First-principles data

[HSE] rock-salt magnesium monoxide, Pd_Mg defect, charge -1, spin 1/2, about D4h symmetry, nucleus: Mg with 6 O at 1.92 to 2.13 Å, 4.3 Å from the atom with the most spin, mean of 2 alike: ²⁵Mg NQCC = -12.0 MHz, electric field gradient asymmetry parameter = 0.00, spin density integrated over the atom's Voronoi cell = -0.001 electrons